Ti4SiGe3Te4 (space group I-42m) / HSE06 (remark: doubtful: it includes the strain energy of another functional's geometry) / ΔE_mix vs. P4/nmm TiGeTe and P4/nmm TiSiTe 10.46 meV per atom